When TiUPa (space group P63/mmc) is calculated with r²SCAN, the shear elastic modulus is 103 GPa and the Young's modulus of elasticity is 228 GPa.